When a dilute Ge impurity in CsCl-type RuSi (space group Pm-3m, no. 221) is calculated with r2SCAN (remark: it replaces Si; with a chemical potential of -1.3 eV for the replaced atom), the ΔH_sol (elemental solute reference) is -0.29 eV.
We ran r2SCAN on a dilute Cu impurity in N5Nb4 (space group I4/m, no. 87) (remark: it replaces Nb; with a chemical potential of -2.73 eV for the replaced atom) and found that its ΔH_sol (elemental solute reference) is 1.28 eV.
When a dilute Mn impurity in 3R-NbSe2 is calculated with r2SCAN+rVV10 (remark: it replaces Nb; with a chemical potential of -2.66 eV for the replaced atom), the ΔH_sol (elemental solute reference) is -1.02 eV.
We ran r2SCAN on a dilute Cu impurity in S4V5 (space group I4/m, no. 87) (remark: it replaces S; with a chemical potential of -2.64 eV for the replaced atom) and found that its ΔH_sol (elemental solute reference) is 1.33 eV.
When a dilute Zr impurity in Cu2O5Sr2 (space group Pbam, no. 55) is calculated with r2SCAN (remark: it replaces Sr; with a chemical potential of -5.33 eV for the replaced atom), the ΔH_sol (elemental solute reference) is -9.92 eV.
We ran r2SCAN on dilute substitutional titanium on the tantalum site in θ-NTa (remark: with a chemical potential of -1.59 eV for the replaced atom) and found that its ΔH_sol (elemental solute reference) is -2.22 eV.
When a dilute Si impurity in hexagonal GeMn3 (space group P63/mmc, no. 194) is calculated with r2SCAN (remark: it replaces Ge; with a chemical potential of -0.48 eV for the replaced atom), the ΔH_sol (elemental solute reference) is -0.78 eV.
We ran r2SCAN on a dilute Hf solute in tetragonal Mo5Si3 (space group I4/mcm) (remark: it replaces Mo; with a chemical potential of -0.31 eV for the replaced atom) and found that its ΔH_sol (elemental solute reference) is -1.03 eV.
We ran r2SCAN+rVV10 on a dilute Ba impurity in Nb2PdS6 (space group C2/m, no. 12) (remark: it replaces S; with a chemical potential of -0.32 eV for the replaced atom) and found that its ΔH_sol (elemental solute reference) is -2.68 eV.
We ran r2SCAN on a dilute Co solute in MoRu3 (space group P-6m2) (remark: it replaces Mo; with a chemical potential of 0.0 eV for the replaced atom) and found that its ΔH_sol (elemental solute reference) is -0.22 eV.
We ran r2SCAN on a dilute Ni impurity in eta-AuSn4 (space group Ccce, no. 68) (remark: it replaces Au; with a chemical potential of -0.29 eV for the replaced atom) and found that its ΔH_sol (elemental solute reference) is -0.42 eV.
We ran r2SCAN+rVV10 on a dilute Al impurity in EuIO (space group P4/nmm, no. 129) (remark: it replaces Eu; with a chemical potential of -5.3 eV for the replaced atom) and found that its ΔH_sol (elemental solute reference) is -3.89 eV.
When a dilute Cu impurity in O8Ru3Ti (space group Immm, no. 71) is calculated with r2SCAN (remark: it replaces Ti; with a chemical potential of -7.78 eV for the replaced atom), the ΔH_sol (elemental solute reference) is -0.07 eV.
When a dilute Mn impurity in half-Heusler NiSbZn is calculated with r2SCAN (remark: it replaces Zn; with a chemical potential of -0.22 eV for the replaced atom), the ΔH_sol (elemental solute reference) is -0.52 eV.
We ran r2SCAN on a dilute Al solute in In (space group I4/mmm) (remark: it replaces In) and found that its ΔH_sol (elemental solute reference) is 0.59 eV, its solution energy at the solubility limit is 0.59 eV and its misfit volume ΔV is -8.6 Å³ per solute atom.
When a dilute Pt impurity in C54 Ge2Ti is calculated with r2SCAN (remark: it replaces Ge; with a chemical potential of 0.0 eV for the replaced atom), the ΔH_sol (elemental solute reference) is 0.05 eV.
When a dilute P impurity in β1-AlCu3 (space group Fm-3m, no. 225) is calculated with r2SCAN (remark: it replaces Al; with a chemical potential of -0.61 eV for the replaced atom), the ΔH_sol (elemental solute reference) is 0.39 eV.
When dilute substitutional oxygen on the carbon site in C2GaZr3 (space group P63/mmc, no. 194) is calculated with r2SCAN (remark: with a chemical potential of -1.42 eV for the replaced atom), the ΔH_sol (elemental solute reference) is -5.19 eV.
We ran r2SCAN on dilute substitutional tantalum on the ruthenium site in B3Ru2 (space group P63/mmc, no. 194) (remark: with a chemical potential of -0.76 eV for the replaced atom) and found that its ΔH_sol (elemental solute reference) is -0.46 eV.
When a dilute O solute on C's site in Mo2C (space group P-31m) is calculated with r2SCAN (remark: with a chemical potential of -0.34 eV for the replaced atom), the ΔH_sol (elemental solute reference) is -1.46 eV.
We ran r2SCAN on a dilute Al impurity in NbNiP (space group Pnma, no. 62) (remark: it replaces P; with a chemical potential of -1.51 eV for the replaced atom) and found that its ΔH_sol (elemental solute reference) is -0.25 eV.
When dilute substitutional boron on the silicon site in CrSi (space group P213, no. 198) is calculated with r2SCAN (remark: with a chemical potential of -0.33 eV for the replaced atom), the ΔH_sol (elemental solute reference) is 1.03 eV.
We ran r2SCAN on a dilute Mo solute in Ca3Ag8 (space group Im-3m) (remark: it replaces Ag; with a chemical potential of -0.1 eV for the replaced atom) and found that its ΔH_sol (elemental solute reference) is 2.28 eV.
We ran r2SCAN on a dilute Mg solute on Ag's site in silver subfluoride (Ag2F) (space group P-3m1) (remark: with a chemical potential of -0.2 eV for the replaced atom) and found that its ΔH_sol (elemental solute reference) is -3.27 eV.
We ran r2SCAN on a dilute Pt impurity in ThSi2-type Si2Y (space group I41/amd, no. 141) (remark: it replaces Si; with a chemical potential of 0.0 eV for the replaced atom) and found that its ΔH_sol (elemental solute reference) is -3.41 eV.
When a dilute Cu solute in D03 Fe3Co (space group Fm-3m) is calculated with r2SCAN (remark: it replaces Fe; with a chemical potential of -0.02 eV for the replaced atom), the ΔH_sol (elemental solute reference) is 0.50 eV.
We ran r2SCAN on a dilute Co impurity in perovskite IrO3Sr (remark: it replaces Ir; with a chemical potential of 0.0 eV for the replaced atom) and found that its ΔH_sol (elemental solute reference) is -1.75 eV.
When a dilute Nb impurity in α-Hf is calculated with r2SCAN (remark: it replaces Hf), the ΔH_sol (elemental solute reference) is 0.59 eV, the solution energy at the solubility limit is 0.59 eV and the misfit volume ΔV is -4.1 Å³ per solute atom.
We ran r2SCAN on a dilute Pt solute in HfTi3N4 (space group Pm-3m) (remark: it replaces N; with a chemical potential of -2.92 eV for the replaced atom) and found that its ΔH_sol (elemental solute reference) is 1.85 eV.
We ran r2SCAN on a dilute P solute in NbCrGe (space group P-62m) (remark: it replaces Ge; with a chemical potential of -0.04 eV for the replaced atom) and found that its ΔH_sol (elemental solute reference) is -1.41 eV.
When a dilute Zn impurity in Fe2Sc3Si3 (space group Cmcm, no. 63) is calculated with r2SCAN (remark: it replaces Fe; with a chemical potential of -0.03 eV for the replaced atom), the ΔH_sol (elemental solute reference) is 0.31 eV.
We ran r2SCAN on a dilute P solute in Mn3IrGe (space group P213) (remark: it replaces Ge; with a chemical potential of -0.21 eV for the replaced atom) and found that its ΔH_sol (elemental solute reference) is -0.63 eV.